DFT results

At the PET-OMAD-S (machine-learned potential) level, In3P2Sb (space group P31m) shows a mean atomic volume of 28 Å^3/atom.
At the HISS level, BiLa4SbSe2 (space group P2/m) shows a calculated band-gap energy of 0.0 eV.